DFT results

r2SCAN gives Pt3Ag2Cu2 (space group I4mm) a ΔEf of -0.04 eV/atom.

vdW-DF3-opt2 gives Ba2Zn7Al (space group P-4m2, no. 115) (remark: doubtful: it includes the strain energy of another functional's geometry) a ΔEf of -0.23 eV/atom.

AM05 gives PbB2Se4 (space group I422, no. 97) a ΔEf of -0.23 eV/atom.

PBEsol gives Fr3RbK2Bi2 (space group P3m1, no. 156) a ΔEf of -0.35 eV/atom.